DFT results

tetragonal ZrYAs (P4/nmm, No. 129), (001) facet by PBE → γ_surf 1.0 J m-2